Task: estimate the r2SCAN with semicore states result for a Zn atom (bonded to 5 O at 2.02 to 2.23 Å) in amorphous In-Ga-Zn oxide (In:Ga:Zn = 1:1:4) (defect-free, quenched sample 2) (remark: such values missed their lab check; a learned potential made the glass).
Answer: quadrupole coupling C_Q of ⁶⁷Zn 11.1 MHz